We ran MACE-MPA-0 (machine-learned potential) on Ti8C3P2N3 in P-3m1, #164 and found that its Hill shear modulus is 148.4 GPa, its modulus of elasticity (Hill average) is 367.5 GPa, its elastic tensor component C11 is 404.0 GPa, its elastic tensor component C12 is 127.8 GPa, its elastic tensor component C13 is 165.2 GPa and its elastic tensor component C33 is 379.6 GPa.
When Ru4Co7Ni in P3m1, #156 is calculated with r2SCAN meta-GGA (remark: doubtful: it includes the strain energy of another functional's geometry), the ΔHf is 0.16 eV per atom.
We ran SCAN+rVV10 on the (100) surface of Sn2HgBi2 in P-1 (17.6 Å film) and found that its average DOS within approximately ±0.2 eV of the Fermi level is 0.467 states/eV per atom.
When P substituting for Mg (P_Mg) in MgVO3 in Cmcm, #63 (1/6 substitution) is calculated with HSE06 hybrid DFT, the calculated largest eigenvalue gap in the neighborhood of the Fermi level is 3.271 eV, the calculated HOMO-LUMO energy gap ΔEHL is 3.271 eV, the total magnetic moment per cell is 7 Bohr magnetons and the maximum site-projected spin moment is 1.614 Bohr magnetons.
We ran r²SCAN+D3(BJ) on a 2D sheet of TaSe2 in R-3m, #166 (4 monolayers) and found that its average distance from each atom to its closest neighbor is 2.591 Å, its vertical height h between the lowest and highest atoms is 22.50 Å and its average interlayer distance d is 6.411 Å.
When MgScS2 in R-3m, #166 is calculated with HSEsol, the calculated bandgap is 0.00 eV.
When the (010) surface of SrPdNiAl5 in Imm2 (10.8 Å film) is calculated with HSE06 hybrid DFT, the average DOS within approximately ±0.2 eV of the Fermi level is 0.413 states/eV per atom.
When the (001) face of beta-OsP4 (18.7 Å slab) is calculated with r2SCAN meta-GGA, the ionization energy is 5.30 eV.